Computed values

r²SCAN+rVV10 with HSE06 band edges run on Mo2C(010)/MgO2H2(0001) interface (remark: this method failed a lab check: a barrier's change between two metals on one substrate) finished: φBn = 1.79 eV, φBp = 4.75 eV